r2SCAN meta-GGA predicts that the point defect Pt(i) in orthorhombic NiSi [Pnma] (remark: not checked against measurements; it pushes an atom of Ni off its site) has a dissolution energy of Pt, referenced to bulk Pt of 0.42 eV.

r2SCAN+rVV10 predicts that the reaction [C4H12NSi]* + Ru(tmm)(CO)3 → [C4H12NSi]Ru(tmm)(CO)2* + CO (Ru(tmm)(CO)3 = tricarbonyl(trimethylenemethane)ruthenium) at a full inhibitor layer of bis(dimethylamino)dimethylsilane (bound by SiMe2(NMe2)2 + H* → SiC4H12N* + C2H7N; 3.1 per nm²), less one molecule per cell, on amorphous Ta2O5 with 4.7 OH per nm² (1.27 nm² cell) (remark: an unconfirmed saddle; one patch of a glass that a learned potential made; the slab has a lower form) has a r‡(Ru–N) for the reacting atoms of 2.90 angstrom and a r‡(Ru–C) for the reacting atoms of 2.62 angstrom.

ωB97M-V//ωB97X-D3(BJ) gives gaseous IrCl2 (name: iridium dichloride) an Ir 5d contribution to the hole orbital after ionisation without geometry relaxation of 51 %, an Ir 6s contribution to the hole orbital after ionisation without geometry relaxation of 42 %, a Cl 3p contribution to the hole orbital after ionisation without geometry relaxation of 7 % and a hole-orbital RMS radius (vertical ionisation) of 1.4 angstrom.

rev-vdW-DF2 predicts that the reaction BH2Cl* → BH2* + Cl* on Rh(211) has a boron-chlorine distance in the activated complex (bond being broken) of 2.43 angstrom, an imaginary frequency of the transition state (magnitude, rigid slab) of 139 cm-1, a net Bader charge of the adsorbate at the transition state of -0.26 e and a ΔE_ZPE‡ for the forward reaction of -0.02 eV.

CCSD(T)//ωB97X-D3(BJ) gives gaseous V(OH)4 (name: tetrahydroxovanadium) (remark: not checked against measurements; a large triples correction) a vertical ionization potential of 8.38 eV, an adiabatic ionisation energy of 7.77 eV, a vertical first electron affinity of 0.48 eV, an EA (adiabatic) of 1.34 eV and a VDE of the anion of 2.14 eV.

DFT-LDA gives BaTiO3 with the perovskite structure ((111) film clamped to the lattice of SrRuO3, space group R3m, pseudocubic axes a ≤ b ≤ c, single domain at 0 K and fixed strain) (remark: the same calculation in r2SCAN+rVV10 missed its lab check; functionals disagree over twofold along one direction; the cell is polar, so this may be a frozen ferroelectric's response) an orientationally averaged static dielectric constant of 162, a through-thickness static relative permittivity of 146, a static εr (E ∥ a) of 174, a static dielectric constant along b of 156 and a static dielectric constant along c of 156.

LAK on r2SCAN geometries predicts that a Ga atom (bonded to 4 O; 3.66 Å from the defect) at interstitial H (charge +1; as a hydroxyl; nearest metals Ga at 2.3 Å, Zn at 2.4 Å, Ga at 2.5 Å, Zn at 2.7 Å and Ga at 2.9 Å) in a-In–Ga–Zn–O with cation ratio In:Ga:Zn = 1:2:1 (remark: such values missed their lab check; a learned potential made the glass) has a ⁷¹Ga quadrupolar coupling constant C_Q of 24.2 MHz.

ωB97M-V/C-PCM//B3LYP-D4 predicts that the aqueous cleavage of the Si-O bond of Si(OSi(OH)3)F2-OSi(OH)3 (a cluster model of SiO2) by H3PO4 (3 additional explicit water molecules, 1 M etchant, associative mechanism) (remark: this method missed its lab check; the change with temperature is unreliable) has a decadic logarithm of the Eyring–Polanyi rate per bond in s⁻¹ at 80 °C with etchant at 1 mol dm⁻³ of 3.6 and a decadic logarithm of the Eyring–Polanyi rate per bond in s⁻¹ at 160 °C with etchant at 1 mol dm⁻³ of 3.2.

PBE0-D3(BJ)//ωB97X-D3(BJ) predicts that Cl⁻ formation from gaseous SFCl by electron-induced ion-pair dissociation, leaving SF⁺ (remark: not checked against measurements) has a minimum energy thermochemically required for the reaction at 0 K of 9.41 eV.

rev-vdW-DF2 gives the reaction CHCHCHO* → CHCHCO* + H* on Cu(111) (remark: this method missed its lab check) an energy barrier for the surface reaction from the adsorbed initial state of 0.88 eV.

LAK + Boltzmann transport with a constant relaxation time predicts that hexagonal Hf5Ge3 [P63/mcm] (at the r2SCAN equilibrium geometry) (remark: the same calculation in r2SCAN missed its lab check on Hall coefficients for a constant mean free path) has an ordinary low-field Hall coefficient RH for B ∥ a at 295 K (negative for electrons) of -2.38 ×10⁻¹⁰ m³/C, a low-field ordinary RH (295 K, H ∥ c) of 8.25 ×10⁻¹⁰ m³/C and an ordinary Hall coefficient R0 in the weak-field limit at 295 K, averaged over directions (negative for electron-like carriers) of 1.16 ×10⁻¹⁰ m³/C.

ωB97M-V//r2SCAN+rVV10 with a CCSD(T) cluster correction gives the etch step (*O)2SiF2 + HF(g) → (*O)SiF3 + *OH (HF breaking the Si-O back bond, with a neighbouring group of the surface as the proton's relay; once the site has reacted with 1 HF) on α-cristobalite SiO2(101) with 4.9 ≡Si-OH per nm² (one OH per surface Si bearing it) (1.63 nm² surface cell) (remark: not checked against measurements) an E_ads before reaction (negative = bound) of -0.51 eV and an energy of the product relative to the separated reactants of -0.40 eV.

RPA@PBEsol//r2SCAN+rVV10 predicts that CH4 on an a-Al2O3 surface with an OH density of 7.2 nm⁻² (adsorbed as the whole molecule, 0.90 per square nanometre) (remark: not checked against measurements; one small patch, and a learned potential made the glass; the surface is metastable, as it has a lower form) has an adsorption energy (negative if bound) of -0.12 eV.

r2SCAN+rVV10 predicts that polar orthorhombic (Pca21) HfO2 with Al on 3.12% of the cation sites, Gd on 3.12% of the cation sites and compensating vacancies on 1.56% of the O sites (stress-free, one quasi-random Hf30AlGdO63 cell, uniform polarization reversal with the polar and spacer layers swapping roles) (remark: not checked against measurements; another path to the same state is lower) has an activation barrier for ferroelectric switching of 82.5 meV per formula unit.

PBEsol (partly with r2SCAN force constants) + T-matrix and Boltzmann transport predicts that the point defect O(i) in wurtzite GaN (neutral defects, 1 × 10²⁰ cm⁻³, directionally averaged) (remark: the same calculation in r2SCAN missed its lab check; rough, as an atom is too loosely held to be harmonic) has a LTC at room temperature with the defect modelled as massless and altering only the interatomic force constants of 100 W/mK.

rev-vdW-DF2 gives splitting of CCHCO* into co-products CHC* and CO* on the (111) face of nickel a C–C distance at the transition state (breaking bond) of 1.74 angstrom, an imaginary frequency of the transition state (magnitude, rigid slab) of 386 cm-1, a net Bader charge of the adsorbate at the transition state of -0.84 e and a ΔE_ZPE‡ for the forward reaction of -0.07 eV.

scalar-relativistic LDA gives a pair of neutral K and Os atoms in vacuum (lowest state found, referenced to the free atoms) (remark: not checked against measurements) an E_int at R = 0.3 Å of 8265.7 eV, an E_int at R = 0.35 Å of 5529.0 eV, an E_int at R = 0.4 Å of 3807.2 eV, an E_int at R = 0.45 Å of 2674.1 eV, an E_int at R = 0.5 Å of 1923.4 eV and an E_int at R = 0.6 Å of 1064.4 eV.

PBEsol ΔSCF on r2SCAN geometries predicts that the point defect Pt(Ga) in monoclinic InGaZnO4 [P2/m] (Ga and Zn ordered in rows, charge +1, atom: Ga with 5 O at 1.89 to 2.19 Å, 3.2 Å from the defect) (remark: such values missed their lab check, which had only other elements) has a Ga 2p core-level binding energy shift from the defect-free crystal of 0.54 eV.

r2SCAN+rVV10 + harmonic transition-state theory on rescaled rev-vdW-DF2 geometries and vibrations gives outward diffusion of C at the stepped Mo(321) surface (1.8 C atoms/nm², from its most stable site 2.15 to 4.3 Å deep to that up to 2.15 Å deep) a log₁₀(k/s⁻¹) at 200 °C of -3.0, a log₁₀(k/s⁻¹) at 300 °C of -0.2 and a log₁₀(k/s⁻¹) at 400 °C of 1.8.

r2SCAN+rVV10 predicts that one In atom on a free-standing octahedral (1T) HfSe2 monolayer missing one Se atom from the upper face and a nearest Se atom from the lower face (at the site where it adsorbs) (remark: this method missed its lab check) has a magnitude of z relative to the sheet midplane of 2.63 angstrom.

ωB97M-V//ωB97X-D3(BJ) predicts that the oxidative addition reaction RhCl(PF3)2 + H2O → RhH(OH)Cl(PF3)2 in the gas phase (remark: this method missed its lab check on activation energies) has an enthalpy of the singlet transition state relative to the separated reactants at 298 K of 71.1 kJ/mol.

transition-state theory on rev-vdW-DF2//r2SCAN+rVV10 (no better than guessing on published processes) gives the initial uptake of RuO4 after the inhibitor trimethoxy(propyl)silane (100 Pa; a layer with a one-molecule gap in each cell wherever it stays) on bare TiN(100) versus amorphous Si3N4 with 4.3 NH2 and 4.3 NH per nm² (precursor at 10 Pa) (remark: this method missed its lab check on sticking probabilities; first steps on ideal surfaces, not a film's selectivity; one patch of a glass that a learned potential made; the limits are for a further step that takes 1 s or no time; the slab has a lower form; this approach missed its lab check on selectivity) a lower bound of log10 of the TiN(100)-to-Si3N4 uptake-rate ratio at 350 °C of 7.8 and an upper bound on log10(r_TiN(100)/r_Si3N4) at 350 °C of 10.1.

RPBE predicts that sulfur at the coincidence-lattice interface of rhodium (111) with the oxygen-terminated (0001) face of α-quartz SiO2 (0.81 nm² of interface per solute atom, surface cell ratio 13:4, relative rotation 13.9°, residual SiO2 strain -1.5% / -1.5%) (remark: not checked against measurements; an idealized interface, with no sites tried inside the SiO2) has an impurity segregation energy from substitutional solution in bulk rhodium, energetically most favourable site (negative if bound) of -1.91 eV.

r2SCAN meta-GGA predicts that an O atom (neighbours Ga at 1.82 Å (which has 4 O), Zn at 1.88 Å (4 O), Zn at 1.93 Å (4 O); 2.53 Å from the defect) at an O vacancy holding two H (charge +1; as two H on metals; the missing O was bonded to 2 Ga and 1 Zn; nearest metals Ga at 2.0 Å, Zn at 2.0 Å, Ga at 2.4 Å, Zn at 3.1 Å and Ga at 3.2 Å) in amorphous Ga-Zn oxide (Ga:Zn = 1:1) (remark: a learned potential made the glass; the structure isn't a minimum in HSE06; this form is never the stable one in HSE06) has a local s spin magnetization inside the PAW sphere of 0.003 electrons and a l = 1 projected spin population in the atom's PAW augmentation sphere of 0.065 electrons.